Simulation summary

4H-SiC (space group P63mc), Y on Si's site, on the 2a site with 4 C neighbours at a mean 1.88 Å by DFT (r2SCAN) -> nearest-neighbour distance dNN of Y (neighbour: C), charge +1 2.22 angstrom, Y dopant offset from the lattice site at q = +1 0.21 angstrom, nearest-neighbour distance dNN of Y (neighbour: C), charge 0 2.21 angstrom, Y dopant offset from the lattice site at q = 0 0.20 angstrom, nearest-neighbour distance dNN of Y (neighbour: C), charge -1 2.21 angstrom, Y dopant offset from the lattice site at q = -1 0.07 angstrom
diamond (C), substitutional yttrium impurity (YC) by hybrid DFT (HSE06) -> nearest-neighbour distance dNN of Y (neighbour: C), charge +2 1.92 angstrom, Y dopant offset from the lattice site at q = +2 0.35 angstrom, nearest-neighbour distance dNN of Y (neighbour: C), charge +1 1.89 angstrom, Y dopant offset from the lattice site at q = +1 0.44 angstrom, nearest-neighbour distance dNN of Y (neighbour: C), charge 0 1.92 angstrom, Y dopant offset from the lattice site at q = 0 0.32 angstrom